Calculated properties

Calculations on Cd2Ba2P2O in I4/mmm with DFT (PBEsol) yield a bulk modulus of 51 GPa.